We ran r2SCAN+rVV10 with HSE06 band edges on a substitutional C impurity at the O site in SnO (space group Pmn2₁, No. 31) (in the growth that favours it most) and found that its defect formation energy of the -2 charge state for EF at the valence band edge is 6.21 eV.
When the (011) surface of La5V3O7Se6 (space group Pmmn) (ending in OSe over La) is calculated with DFT-r2SCAN, the mean of the two principal surface stresses (tension positive) is 0.8 N/m.
We ran HSE06 on a learned potential's paths on O vacancy diffusion in Nb₂BaO₆ (space group Pbam, No. 55) (ion charge: -2, path: the easiest) and found that its E_mig is 0.51 eV.
We ran DFT-r2SCAN on the aluminum–germanium anti-site defect pair in Al₄GeO₈ (space group C2/m, No. 12) (charge: 0) and found that its swap energy ΔE_swap for two nearby atoms is 0.44 eV.
When an O vacancy in TeSeO₄ (space group Cc, No. 9) (site 4a at 0.5 0.25 0.82, in the growth that favours it most) is calculated with r2SCAN with HSE06 band edges, the defect formation energy of the +2 charge state for EF at the valence band edge is -2.14 eV, the defect formation energy of the +1 charge state for EF at the valence band edge is -0.58 eV, the defect formation energy of the 0 charge state for EF at the valence band edge is 1.13 eV, the defect formation energy of the -1 charge state for EF at the valence band edge is 4.00 eV and the defect formation energy of the -2 charge state for EF at the valence band edge is 7.59 eV.
We ran r2SCAN+rVV10 with HSE06 band edges on a Se self-interstitial in tetradymite-type Bi₂Te₂Se (space group R3̄m, No. 166) (remark: further charges may be stable) and found that its charge-state transition level (0/+2) referenced to the VBM is 0.18 eV and its charge-state transition level (0/+2) under the CBM is 0.52 eV.
We ran DFT-r2SCAN on a (100)-oriented RhHo surface (space group Pm3̄m, No. 221) (Rh termination above Ho) and found that its work function Φ is 4.05 eV.
We ran r2SCAN+rVV10 on a (100)-oriented BiIn surface (space group P4/nmm, No. 129) (half a layer of BiIn termination above BiIn) and found that its mean of the two principal surface stresses (tension positive) is 0.5 N/m.